First-principles data

Formula & Space group & Functional & Highest zone-centre line's slope with pressure [cm⁻¹ per GPa] & Highest zone-centre line's Grüneisen parameter & Highest Raman-active line's slope with pressure [cm⁻¹ per GPa] & Least Grüneisen parameter of a zone-centre line above 50 cm⁻¹ & Bulk modulus under hydrostatic pressure [GPa] & Highest vibration at Γ, without the longitudinal shift [cm⁻¹] \\
\hline
cubic CdRbSb & P2$_1$3, no. 198 & r²SCAN & 11.03 & 1.65 & 11.03 & -0.45 & 22 & 148 \\